First-principles data

Bi2TaSbO8 (Cm), ε_biax = +1.5% in the (010) plane, all other strains zero
functional: PBEsol
hole effective mass mh* harmonically averaged over directions: 1.433 m₀
E_strained − E_unstrained: 1.883 meV per atom
direction-averaged in-plane stress σip (positive for tension): 1.757 GPa

InPtAgGa (F-43m)
functional: MACE-MPA-0 (machine-learned potential)
formation energy from the elements: -0.05 eV/atom

Cd3HgTe4 (R3m)
functional: Stillinger-Weber (force field)
mean atomic volume: 33.9 Å^3/atom

Pb2ZrTiO6 (PZT 50/50) (Pmm2)
functional: optB86b-vdW
remark: doubtful
CBM effective mass: 1.06 m₀